Simulation summary

According to r2SCAN+rVV10, ZnIn2Te4 (space group P-42m, no. 111) has a zinc 3d occupation number per atom of 10, a barycentre of the filled part of the Zn 3d band referenced to the valence band edge Ev of -6.75 eV, an indium 5s occupation number per atom of 1.1, a barycentre of the filled part of the In 5s band referenced to the valence band edge Ev of -5.88 eV, an indium 5p occupation number per atom of 1.7 and a tellurium 5s occupation number per atom of 1.8. According to r²SCAN, Ag4ZnGa5 (space group C2/m, no. 12) has a bulk modulus B0 of 73 GPa.